When aluminum in an interstitial position in carbon (Fd-3m) (q = +2, 1 unpaired spin) is calculated with DFT (r2SCAN), the 4th to 5th shortest Al–C interatomic distance is 1.79 angstrom, the Al–C stretching force constant for the 4th to 5th nearest C atoms is 22.5 eV/Å², the 6th to 7th shortest Al–C interatomic distance is 1.92 angstrom, the Al–C stretching force constant for the 6th to 7th nearest C atoms is 13.0 eV/Å², the 8th to 9th shortest Al–C interatomic distance is 1.94 angstrom and the Al–C stretching force constant for the 8th to 9th nearest C atoms is 11.7 eV/Å².